First-principles data

[DFT-PBEsol] CaLu2ZrCu4 [R-3m, No. 166], +1.5% uniaxial deformation along [0001], cell otherwise fixed: average DOS within approximately ±0.2 eV of the Fermi level = 0.764 states/eV per atom